Computed values

- tetragonal Y₂CoIn (space group P4/mmm): r2SCAN + SOC magnetocrystalline anisotropy constant -0.13 MJ/m³, magnetic anisotropy ΔE -0.074 meV per magnetic atom
- orthorhombic Co₃Pd₅ (space group Cmmm): r2SCAN + SOC magnetocrystalline anisotropy constant 0.92 MJ/m³, magnetic anisotropy ΔE 0.21 meV per magnetic atom, μ₀H_a 2.8 T, κ (magnetic hardness) 1.30, BH_max limit 137 kJ/m³
- tetragonal Fe₂Rh₅ZnB₂ (space group P4/mbm): r2SCAN + SOC magnetocrystalline anisotropy constant -0.35 MJ/m³, magnetic anisotropy ΔE -0.13 meV per magnetic atom
- tetragonal Sc₄FePt₃ (space group P4/mmm): r2SCAN + SOC magnetocrystalline anisotropy constant -1.62 MJ/m³, magnetic anisotropy ΔE -1.4 meV per magnetic atom
- orthorhombic MnNiPd₃ (space group Cmcm): r2SCAN + SOC magnetocrystalline anisotropy constant 0.43 MJ/m³, magnetic anisotropy ΔE 0.094 meV per magnetic atom
- Nb6MoCo (space group I4/mmm): r2SCAN + SOC magnetocrystalline anisotropy constant -0.053 MJ/m³, magnetic anisotropy ΔE -0.045 meV per magnetic atom
- tetragonal Rh₂Pt₉Cu (space group P4/mmm): r2SCAN + SOC magnetocrystalline anisotropy constant -0.032 MJ/m³, magnetic anisotropy ΔE -0.018 meV per magnetic atom
- orthorhombic Co₃Ni (space group Pmm2): r2SCAN + SOC magnetocrystalline anisotropy constant 0.44 MJ/m³, magnetic anisotropy ΔE 0.029 meV per magnetic atom, μ₀H_a 0.66 T, κ (magnetic hardness) 0.44, BH_max limit 539 kJ/m³